{"formula": "near-interface Si dangling bond (back bonds: 2 Si, 1 O) in an Al2O3/SiO2/Si(001) stack", "case": "0.6 Å below the upper SiO2/Si(001) interface (interface 1), in the Si", "xc": "HSE06 hybrid DFT", "remark": "one site in one model; this method missed its lab check", "isotropic Si-29 hyperfine coupling of the atom with the most spin (charge state 0) [MHz]": -452.4}
{"formula": "a Ge vacancy near the interface of SiO2 on Si0.75Ge0.25(001) strained to Si", "case": "6.3 Å into the Si0.75Ge0.25 from interface 1, at a site bonded to 1 Ge + 3 Si", "xc": "HSE06 hybrid DFT", "remark": "one site in one model; this method missed its lab check", "isotropic Si-29 hyperfine coupling of the atom with the most spin (charge state -1) [MHz]": -292.7}
{"formula": "dangling bond of Si3≡Si• type near the Si(001)/SiO2 interface", "case": "z = 0.8 Å into Si, with z = 0 at interface 2", "xc": "HSE06 hybrid DFT", "remark": "one site in one model; this method missed its lab check", "isotropic Si-29 hyperfine coupling of the atom with the most spin (charge state 0) [MHz]": -305.8}
{"formula": "V_C near the interface of 4H-SiC with SiO2 on both polar c-plane faces", "case": "interface 1: SiO2 on Si-face 4H-SiC(0001), depth in SiC: 6.4 Å, nearest neighbors of site: 4 Si", "xc": "HSE06 hybrid DFT", "remark": "one site in one model; this method missed its lab check", "isotropic Si-29 hyperfine coupling of the atom with the most spin (charge state +1) [MHz]": -159.5}
{"formula": "a Si dangling bond (backed by two Si and one O) near the interface of HfO2 on Si(001)", "case": "0.5 Å into the Si from interface 1, the upper (001) face of Si against HfO2", "xc": "HSE06 hybrid DFT", "remark": "one site in one model; this method missed its lab check", "isotropic Si-29 hyperfine coupling of the atom with the most spin (charge state 0) [MHz]": -468.7}
{"formula": "nitrogen vacancy near the Si4O5N2/Si(001) interface", "case": "a-Si4O5N2 side, 0.1 Å from interface 2, site with 3 Si nearest neighbors", "xc": "HSE06 hybrid DFT", "remark": "one site in one model; the defect moves or rebonds away from this site; this method missed its lab check", "isotropic Si-29 hyperfine coupling of the atom with the most spin (charge state 0) [MHz]": -57.0}
{"formula": "interstitial H near the Al2O3/Si(001) interface", "case": "0.2 Å into the Si from interface 2, the lower (001) face of Si against Al2O3, bonded to 1 O at charge +1, bonded to 1 Si at charge -1", "xc": "HSE06 hybrid DFT", "remark": "one site in one model; this method missed its lab check", "isotropic Si-29 hyperfine coupling of the atom with the most spin (charge state 0) [MHz]": -188.8}
{"formula": "an N vacancy near the interface of Si3N4 on the polar faces of Al0.25Ga0.75N", "case": "4.0 Å into the amorphous Si3N4 from interface 2, the N face, (000-1), of Al0.25Ga0.75N against Si3N4, at a site bonded to 3 Si", "xc": "HSE06 hybrid DFT", "remark": "one site in one model; this method missed its lab check", "isotropic Si-29 hyperfine coupling of the atom with the most spin (charge state 0) [MHz]": -570.8}
{"formula": "near-interface V_O in a SiO2/Si3N4 stack", "case": "a-SiO2 side, 0.4 Å from interface 1, site with 2 Si nearest neighbors", "xc": "HSE06 hybrid DFT", "remark": "one site in one model; this method missed its lab check", "isotropic Si-29 hyperfine coupling of the atom with the most spin (charge state +1) [MHz]": -230.9}
{"formula": "O vacancy near the interface of HfO2 on SiO2 on Si(110)", "case": "2.2 Å into the amorphous SiO2 from interface 2, the first interface of SiO2 with HfO2, at a site bonded to 1 Hf + 1 Si", "xc": "HSE06 hybrid DFT", "remark": "one site in one model; this method missed its lab check", "isotropic Si-29 hyperfine coupling of the atom with the most spin (charge state +1) [MHz]": -661.6}
{"formula": "vacant O site near the boundary between non-crystalline HfO2 and non-crystalline SiO2", "case": "0.3 Å from interface 1 in a-HfO2, coordinated by 1 Hf and 1 Si", "xc": "HSE06 hybrid DFT", "remark": "one site in one model; this method missed its lab check", "isotropic Si-29 hyperfine coupling of the atom with the most spin (charge state +1) [MHz]": -705.9}